With r2SCAN with semicore states, we obtain for a Zn atom (bonded to 4 O at 1.97 to 2.05 Å) in low-density amorphous InGaZnO$_{4}$ (5.53 g/cm³) (quenched structure 5, no defects) (remark: such values missed their lab check; a learned potential made the glass) a ⁶⁷Zn quadrupolar coupling constant C_Q of -19.3 MHz.